[r2SCAN] monoclinic Sr2PtAgZn6 (C2/m): width of hyperbolic range = 0.00 eV, mean interband ε2 from 800 to 2500 nm = 45
[r2SCAN] BaNi2Ir (R-3m): width of hyperbolic range = 0.00 eV, mean interband ε2 from 800 to 2500 nm = 29
[r2SCAN] Sr2Ir3PtSb4 (P-4m2): width of hyperbolic range = 0.00 eV, mean interband ε2 from 800 to 2500 nm = 32
[r²SCAN+rVV10] monoclinic La4AuTe2Se (P2/m): width of hyperbolic range = 0.00 eV, mean interband ε2 from 800 to 2500 nm = 22
[r2SCAN] monoclinic Ir4Sn3Si (Pm): width of hyperbolic range = 0.00 eV, mean interband ε2 from 800 to 2500 nm = 22
[r2SCAN] Sc3Fe2Zn (P4/mmm): width of hyperbolic range = 0.00 eV, mean interband ε2 from 800 to 2500 nm = 27
[r2SCAN] LaPt2Al9 (I41/amd): width of hyperbolic range = 0.00 eV, mean interband ε2 from 800 to 2500 nm = 62
[r2SCAN] hexagonal Zr2Fe3Cu (P63/mmc): width of hyperbolic range = 0.00 eV, mean interband ε2 from 800 to 2500 nm = 57
[r²SCAN+rVV10] CaInGaBi (Pmmm): width of hyperbolic range = 0.00 eV, mean interband ε2 from 800 to 2500 nm = 53
[r2SCAN] MgIn2Al (I-4m2): width of hyperbolic range = 0.00 eV, mean interband ε2 from 800 to 2500 nm = 76
[r2SCAN] monoclinic CuAuAl (C2/m): width of hyperbolic range = 0.00 eV, mean interband ε2 from 800 to 2500 nm = 39
[r2SCAN] tetragonal La4ScMg (P4/mmm): width of hyperbolic range = 0.00 eV, mean interband ε2 from 800 to 2500 nm = 48
[r2SCAN] tetragonal Sr5Cd4In (P4/mmm): width of hyperbolic range = 0.00 eV, mean interband ε2 from 800 to 2500 nm = 21
[r²SCAN+rVV10] tetragonal Sn5Sb4Se (I4/mmm): width of hyperbolic range = 0.00 eV, mean interband ε2 from 800 to 2500 nm = 56
[r²SCAN+rVV10] tetragonal HgSb2 (I41/amd): width of hyperbolic range = 0.00 eV, mean interband ε2 from 800 to 2500 nm = 68
[r2SCAN] Pd4Zn5Al (C2/m): width of hyperbolic range = 0.00 eV, mean interband ε2 from 800 to 2500 nm = 30